First-principles data

r2SCAN meta-GGA predicts that Zr₆CuTe₂ [P6̄2m] has a Tc (μ* = 0.10) of 0.00 K and a Tc (μ* = 0.16) of 0.00 K.
DFT (PBEsol) predicts that Ni₃Pt [Pmmm] has an electron-phonon coupling strength in the minority spin channel of 0.39 and a transport e-ph coupling strength of minority-spin electrons of 0.43.
HSE06 + SOC predicts that hole carriers in KAlAs₂O₇ [P1̄] (remark: The holes are so heavy that they may hop rather than move in bands, which the calculation assumes) has a thermopower S with 1e+18 carriers/cm³ at 600 K of 764 μV/K, a thermopower S with 1e+19 carriers/cm³ at 600 K of 565 μV/K, a thermopower S with 1e+20 carriers/cm³ at 600 K of 367 μV/K and a thermopower S with 1e+21 carriers/cm³ at 600 K of 166 μV/K.
r2SCAN meta-GGA predicts that YBi(AsO₄)₂ [I4̄m2] has a nearest-neighbour As–O distance of 1.69 Å, a nearest-neighbour Y–O distance of 2.34 Å and a nearest-neighbour Bi–O distance of 2.37 Å.
r²SCAN + SOC predicts that holes in Y6UO12 [R-3] (remark: The holes are so heavy that they may hop rather than move in bands, which the calculation assumes) has a thermopower S with 1e+18 carriers/cm³ at 600 K of 818 μV/K, a thermopower S with 1e+19 carriers/cm³ at 600 K of 620 μV/K, a thermopower S with 1e+20 carriers/cm³ at 600 K of 421 μV/K and a thermopower S with 1e+21 carriers/cm³ at 600 K of 223 μV/K.
r²SCAN+rVV10 predicts that Rb2LuScS4 [P-3m1] (at 600 K) has a phononic part of the thermal conductivity of 2.0 W/(m K), a monoisotopic lattice thermal conductivity of 2.0 W/(m K), a κph with boundary scattering for 100 nm grains of 1.6 W/(m K), a lattice thermal diffusivity αL of 1.2 mm²/s, a heat capacity at constant volume (Cv) of 1.64 MJ/(m³ K) and a heat-capacity-weighted anharmonic linewidth (% of frequency) of 3.5.
r2SCAN meta-GGA predicts that La₆Al₂GeS₁₄ [P3] (evaluated at temperature T = 300 K) has a cubic anharmonicity of the forces at classical thermal amplitudes as a percentage of the harmonic term of 17, a 4ph percentage of the scattering rate of heat-carrying modes of 6 and an off-diagonal contribution to lattice thermal conductivity in percent of 13.
r2SCAN meta-GGA predicts that YNiSn [Pnma] has a highest phonon frequency ω_max of 214 cm⁻¹, an average phonon frequency of 137 cm⁻¹, a Debye temperature from the mean phonon frequency of 263 K, a largest frequency gap in the phonon band structure of 0 cm⁻¹, a vibrational zero-point energy of 25.5 meV atom⁻¹ and a constant-volume specific heat capacity at 298 K of 0.270 J g⁻¹ K⁻¹.
r²SCAN+rVV10 predicts that Cd₄TeSeS₂ [I4̄2m] has a mean on-site interatomic force constant (IFC) for Cd of 89 N/m, a mean on-site interatomic force constant (IFC) for Te of 121 N/m, a mean on-site interatomic force constant (IFC) for Se of 122 N/m and a mean on-site interatomic force constant (IFC) for S of 115 N/m.
r2SCAN meta-GGA gives Li₂ThP₂ [P3̄m1] a highest phonon frequency ω_max of 429 cm⁻¹, a highest longitudinal-optic mode frequency at the Brillouin zone centre of 428 cm⁻¹, an average phonon frequency of 242 cm⁻¹, a Debye temperature from the mean phonon frequency of 464 K, a largest frequency gap in the phonon band structure of 31 cm⁻¹ and a vibrational zero-point energy of 44.9 meV atom⁻¹.
HSE06 + SOC gives hole carriers in AgGaGeSe₄ [I4̄] a thermopower S with 1e+18 carriers/cm³ at room temperature of 498 μV/K, a thermopower S with 1e+19 carriers/cm³ at room temperature of 317 μV/K, a thermopower S with 1e+20 carriers/cm³ at room temperature of 198 μV/K and a thermopower S with 1e+21 carriers/cm³ at room temperature of 109 μV/K.
HSE06 + SOC predicts that Ba3SnP3 [P21/c] has an intrinsic charge-carrier density (ni, 900 K) of 3.9e+16 per cm³.
r²SCAN+rVV10 and r²SCAN gives beta-BiI a strongest IR peak position of 66 cm⁻¹, an IIR of the strongest band of 138 km/mol, an infrared intensity sum of 191 km/mol and a max. polar LO freq. of 136 cm⁻¹.
r²SCAN+U gives CsCoCl3·2H2O [Pcca] a mean on-site interatomic force constant (IFC) for Cs of 25 N/m, a mean on-site interatomic force constant (IFC) for Co of 126 N/m, a mean on-site interatomic force constant (IFC) for O of 566 N/m, a mean on-site interatomic force constant (IFC) for H of 263 N/m and a mean on-site interatomic force constant (IFC) for Cl of 55 N/m.
r²SCAN+rVV10 gives KGdGeS4 [P21] a calculated smallest direct gap of 2.79 eV.
r2SCAN meta-GGA predicts that BaGa2Se4 [Cccm] has an electron-phonon contribution to the band gap temperature coefficient at room temperature (fixed lattice) of -0.54 meV/K, a zero-point vibrational correction to the bandgap without lattice expansion of -101 meV and a vibrational correction to the static bandgap at room temperature without lattice expansion of -216 meV.